Calculations on brittle cleavage along a (111) sheet of Mn solutes occupying Cu lattice sites in Cu (Fm-3m, cubic) (Γ_Mn = 18.09 nm⁻² (1 per primitive 2D cell), cell charge q = 0, cleaved between atomic planes spaced by 2.06 Å) with PBEsol on rescaled r2SCAN geometries (remark: not checked against measurements) yield a W_sep(with Mn) − W_sep(pure) per Mn atom for rigid cleavage of 0.30 eV, a peak cohesive stress in unrelaxed cleavage, approximated by the stress at r2SCAN's peak-stress opening of 29.1 GPa and a relative change in peak traction compared with the pure crystal, estimated at the r2SCAN peak opening of 22.8 %. With rev-vdW-DF2//r2SCAN+rVV10, we obtain for the etch step CH2F2(g) → CH2 (on 1 Si) + 2 F (each on 1 Si) (CH2F2 breaking its C-F bond) on bare 4H-SiC(11-20) (1.07 nm² cell) (remark: not checked against measurements; a lower path may exist; a spin crossing wasn't calculated; its electronic state is in doubt) an activation energy from the adsorbed state of 0.38 eV, a saddle-point energy relative to the separated reactants of -0.11 eV, an Eb,rev of 2.83 eV and an overall barrier (largest rise from any state to a later one) of 0.38 eV. With r2SCAN+rVV10, we obtain for antipolar orthorhombic (Pbca) ZrO2 with Er on 6.25% of the cation sites and compensating vacancies on 1.56% of the O sites (clamped to the polar phase's (001) plane at 0% biaxial strain, in its own lowest orientation, one quasi-random Zr30Er2O63 cell) a volume per cation of 33.87 Å³ and an average in-plane stress (positive = tensile, negative = compressive) of -1.0 GPa. With B3LYP-D4/C-PCM, we obtain for the intermediate in the aqueous cleavage of the Si-O bond of Si(C6H5)(OH)2-OSiH3 (a cluster model of a low-k film or a silane's monolayer) by OH⁻ (3 further explicit waters, etchant at 1 mol/L, associative path; at this point: adduct) a Si–O distance to the leaving group of 1.815 Å. With r2SCAN+rVV10, we obtain for a surface Si atom (bonded to 3 Si, and to Si of the adsorbate; 0.4 Å below the adsorbate-free surface's top heavy atom) beside reacted SiH2(NEt2)2 (split into C4H12NSi (on Si) and C4H10N (on Si)) on p(2×2) asymmetric-dimer reconstruction of clean Si(100) (adsorption density 0.42 nm⁻²) (remark: other products may be lower) a minimum Si–Si bond length of 2.35 Å, a longest Si–Si bond length of 2.39 Å and a bond distance r(Si–Si) to the adsorbate of 2.32 Å. With RPBE on r2SCAN+rVV10 geometries, we obtain for (0001)-oriented wurtzite ZnO between short-circuited vanadium-terminated VN(111) electrodes (single-domain film of 8 cation layers, rocksalt VN strained to the film lattice) (remark: the same calculation in r2SCAN+rVV10 missed its lab check; an electrode reconstructed; an interface reacted; carriers spilled into the film in r2SCAN+rVV10, so barriers and fields reflect a pinned band edge, not the interface; includes any change in the interface's bonding) a switching-induced shift of the electron injection barrier (P away from minus toward the electrode) of -1.05 eV. With r2SCAN meta-GGA, we obtain for an O atom (bonded to 1 Ga and 2 Zn; 3.59 Å from the defect) at an O vacancy holding one H (charge -1; as H on metal; the missing O was bonded to 1 Ga and 3 Zn; nearest metals Ga at 1.8 Å, Zn at 2.0 Å, Zn at 2.0 Å, Zn at 2.6 Å and In at 3.3 Å) in amorphous 1:3:6 indium-gallium-zinc oxide (remark: such values missed their lab check; a learned potential made the glass; it may ionize in a larger cell; metals trap two of the electrons, and in HSE06 such forms are almost never as stable as charge +1) a ¹⁷O C_Q of 5.45 MHz and a quadrupolar asymmetry of 0.27. With r2SCAN+rVV10//rev-vdW-DF2, we obtain for the reaction cyclo[CH2CH2CHCHCH2CHCHCH]* → cyclo[CH2CHCHCH2CHCHCHCH]* + H* on Rh(100) (remark: the same calculation in rev-vdW-DF2 missed its lab check) an intrinsic activation energy of the surface step, from the adsorbed reactant of 0.20 eV. Calculations on carbon replacing oxygen in cubic Sc2O3 with r2SCAN meta-GGA (remark: this charge state isn't settled) yield a minimum C–O interatomic distance in charge state +6 of 1.39 Å and a displacement of C from the lattice site in charge state +6 of 2.51 Å. With HISS, we obtain for a Si vacancy plus added H near the amorphous SiO2/amorphous InGaZnO4 interface (distance from interface 1 into the amorphous SiO2: 1.8 Å) (remark: one site in one model; shallow levels aren't counted; the passivant doesn't stay bonded at the defect; the defect moves or rebonds away from this site; includes a wider rearrangement of the stack; its depth differs with its charge) an energetically favored charge state with the Fermi level at the top of the valence band of amorphous InGaZnO4 of 3 e and a stable defect charge for the Fermi level at the bottom of the conduction band of amorphous InGaZnO4 of -3 e. With HISS, we obtain for substitutional B on the Si site near the Si(001) surface covered with Si3N4 (9.3 Å from interface 1 on the Si side) (remark: one site in one model; shallow levels aren't counted) a most stable charge state over the full Si bandgap of -1 e. With optB86b-vdW on r2SCAN geometries, we obtain for vacancy-assisted nickel migration in RhSi (Pnma, orthorhombic) (Si-site species + V_Si pair, cell setting with b < a < c) (remark: not checked against measurements) a vacancy–solute binding energy, positive for attraction of 0.17 eV.